Computed values

formula & symmetry & system & theory & remark & average electron effective mass [m₀] & experimental value \\
\hline
YClAt2 & R3m & on the lattice of LaClAt2 & r²SCAN+rVV10 & doubtful & 0.80 & - \\
C2H6Cl5SeTa & Cmc21 & at 1 GPa & rev-vdW-DF2 & doubtful & 4.07 & - \\
CAuClSe & Cmcm & -1.5% biaxial strain parallel to (010) & r²SCAN+rVV10 & - & 0.83 & - \\
Hg$_{2}$Cs$_{2}$Te$_{3}$ & C2/m & - & r2SCAN & - & 0.42 & - \\
NbTaLa$_{2}$O$_{8}$ & C2 & -0.8% biaxial strain parallel to (100) & r2SCAN & - & 2.98 & - \\
C$_{20}$H$_{16}$Cl$_{4}$Cu$_{4}$P$_{4}$ & P$\bar{1}$ & - & HSE06+D3(BJ) & doubtful & 3.11 & - \\
GaIn$_{7}$Se$_{4}$S$_{4}$ & P3m1 & under an applied pressure of 2 GPa & rev-vdW-DF2 & - & 0.10 & - \\
delafossite silver aluminate & R$\bar{3}$m & ε = +1.5% along [11$\bar{2}$0], all other strain components zero & LDA & - & 0.50 & - \\
alpha-krypton difluoride & I4/mmm & under an applied pressure of 2 GPa & rVV10 & - & 0.88 & - \\
C$_{3}$H$_{5}$N$_{9}$ & P$\bar{1}$ & +2% biaxial strain parallel to (001) & HISS & - & 2.00 & - \\
ZnCdMg$_{2}$S$_{4}$ & P3m1 & - & SCAN+rVV10 & - & 0.24 & - \\
C4H3N3 & Pc & - & HSE06+D3 & doubtful & 2.77 & - \\
fcc Ar & Fm-3m & - & PBEsol & - & 0.61 & electron mass 0.5 m_e (solid, from Wannier series of Xe impurity, impurity exciton spectra) \\
C$_{13}$H$_{12}$Cl$_{2}$N$_{2}$OZn & P$\bar{1}$ & - & vdW-DF-cx & doubtful & 6.49 & - \\
PtBaTeS$_{6}$ & P312 & - & r2SCAN & - & 0.71 & - \\
Li$_{8}$TeSe$_{3}$O$_{16}$ & P2 & - & mBJ & - & 1.23 & - \\